## Cs2BeTiS4 (Fddd)
r2SCAN+rVV10 results
NN Be–S separation: 2.15 angstrom
NN Ti–S separation: 2.24 angstrom
NN Cs–S separation: 3.53 angstrom

## Br6 Cs2 Mg1 Sn1 (Fm-3m)
r2SCAN+rVV10 results
NN Mg–Br separation: 2.66 angstrom
NN Sn–Br separation: 2.91 angstrom
NN Cs–Br separation: 3.94 angstrom

## LiCr2S4 (Fd-3m)
DFT-r2SCAN results
NN Li–S separation: 2.33 angstrom
NN Cr–S separation: 2.40 angstrom

## Ba2Cu2SbO6 (C2/m)
DFT-r2SCAN results
NN Cu–O separation: 1.89 angstrom
NN Sb–O separation: 1.99 angstrom
NN Ba–O separation: 2.71 angstrom

## Au2 F8 Zn1 (C2/m)
r2SCAN+rVV10 results
NN Au–F separation: 1.91 angstrom
NN Zn–F separation: 1.96 angstrom

## Ag1 Pd12 Y3 (P4/mmm)
DFT-r2SCAN results
NN Pd–Ag separation: 2.81 angstrom
shortest Pd–Pd distance: 2.81 angstrom
NN Y–Pd separation: 2.88 angstrom

## Ca3TeO6 (R-3)
DFT-r2SCAN results
NN Te–O separation: 1.93 angstrom
NN Ca–O separation: 2.30 angstrom

## Sr5CaBi4 (C2/m)
r2SCAN+rVV10 results
NN Sr–Bi separation: 3.31 angstrom
NN Ca–Bi separation: 3.37 angstrom

## Co1 Cu3 Y4 (Pmm2)
DFT-r2SCAN results
shortest Cu–Cu distance: 2.62 angstrom
NN Co–Cu separation: 2.66 angstrom
NN Y–Co separation: 2.83 angstrom
NN Y–Cu separation: 2.84 angstrom

## Ga2 In1 Y6 (Immm)
DFT-r2SCAN results
shortest Ga–Ga distance: 2.53 angstrom
NN Y–Ga separation: 2.88 angstrom
NN Y–In separation: 3.20 angstrom

## FePtCu2 (I-4m2)
DFT-r2SCAN results
NN Fe–Cu separation: 2.61 angstrom
NN Fe–Pt separation: 2.61 angstrom
NN Pt–Cu separation: 2.61 angstrom

## Ce1 Cl8 Co2 Rb1 (R-3)
r2SCAN+U+rVV10 results
NN Co–Cl separation: 2.20 angstrom
NN Ce–Cl separation: 2.77 angstrom
NN Rb–Cl separation: 3.60 angstrom

## Mg1 Mo1 O6 Ra2 (Fm-3m)
DFT-r2SCAN results
NN Mo–O separation: 1.94 angstrom
NN Mg–O separation: 2.17 angstrom
NN Ra–O separation: 2.91 angstrom

## Ru1 Si1 Ta1 (P-62m)
DFT-r2SCAN results
NN Ru–Si separation: 2.42 angstrom
NN Ta–Si separation: 2.67 angstrom

## C3 Ti2 W2 (C2/m)
DFT-r2SCAN results
NN Ti–C separation: 2.10 angstrom
NN W–C separation: 2.10 angstrom

## As2 Ge2 Sr1 (R-3m)
r2SCAN+rVV10 results
NN Ge–As separation: 2.61 angstrom
NN Sr–As separation: 3.10 angstrom

## quadruple perovskite DyCu3Fe4O12 (Im-3)
r2SCAN+U results
NN Cu–O separation: 1.87 angstrom
NN Fe–O separation: 1.99 angstrom
NN Dy–O separation: 2.57 angstrom

## Ca3CdON2 (P4/mmm)
DFT-r2SCAN results
NN Cd–N separation: 2.06 angstrom
NN Ca–O separation: 2.28 angstrom
NN Ca–N separation: 2.47 angstrom

## Eu2 Np1 O6 Sr1 (C2/m)
r2SCAN+U results
NN Np–O separation: 2.14 angstrom
NN Eu–O separation: 2.37 angstrom
NN Sr–O separation: 2.40 angstrom

## Au1 Co4 Sc1 (F-43m)
DFT-r2SCAN results
shortest Co–Co distance: 2.40 angstrom
NN Sc–Co separation: 2.83 angstrom
NN Co–Au separation: 2.84 angstrom

## Ba3Al2Sn4 (C2/m)
DFT-r2SCAN results
NN Al–Sn separation: 2.77 angstrom
NN Ba–Sn separation: 3.45 angstrom

## Fe4 Hf5 Zr1 (P4/mmm)
DFT-r2SCAN results
NN Hf–Fe separation: 2.70 angstrom
NN Hf–Zr separation: 3.16 angstrom

## O6 Ta1 Ti1 V1 (P42nm)
r2SCAN+U results
NN Ti–O separation: 1.95 angstrom
NN Ta–O separation: 1.97 angstrom
NN V–O separation: 2.01 angstrom

## Mo8 Ta3 W1 (P1)
DFT-r2SCAN results
shortest Mo–Mo distance: 2.72 angstrom
NN W–Mo separation: 2.72 angstrom
NN Ta–Mo separation: 2.73 angstrom

## Se1 Ta1 Te1 (P21/m)
r2SCAN+rVV10 results
NN Ta–Se separation: 2.58 angstrom
NN Ta–Te separation: 2.80 angstrom

## Ca1 Ga2 Pd3 (P6/mmm)
DFT-r2SCAN results
NN Pd–Ga separation: 2.54 angstrom
NN Ca–Ga separation: 3.23 angstrom

## La6NiRu2Cl3 (C2/m)
r2SCAN+rVV10 results
NN La–Ru separation: 2.81 angstrom
NN La–Ni separation: 2.85 angstrom
NN La–Cl separation: 3.20 angstrom

## Bi2Te2BrCl (P3m1)
r2SCAN+rVV10 results
NN Bi–Cl separation: 2.97 angstrom
NN Bi–Te separation: 3.02 angstrom
NN Bi–Br separation: 3.10 angstrom

## Br8 Cs3 Mn2 Tl1 (P-3m1)
r2SCAN+U+rVV10 results
NN Mn–Br separation: 2.44 angstrom
NN Tl–Br separation: 3.13 angstrom
NN Cs–Br separation: 3.44 angstrom

## Hg1 K2 Sn1 Te4 (I-42m)
r2SCAN+rVV10 results
NN Sn–Te separation: 2.78 angstrom
NN Hg–Te separation: 2.89 angstrom
NN K–Te separation: 3.61 angstrom

## Ge4 Tb2 Ti3 (Pnma)
DFT-r2SCAN results
NN Ti–Ge separation: 2.59 angstrom
shortest Ge–Ge distance: 2.66 angstrom
NN Tb–Ge separation: 2.85 angstrom

## I8 K3 Na3 Sr1 (R-3m)
r2SCAN+rVV10 results
NN Na–I separation: 3.23 angstrom
NN Sr–I separation: 3.28 angstrom
NN K–I separation: 3.47 angstrom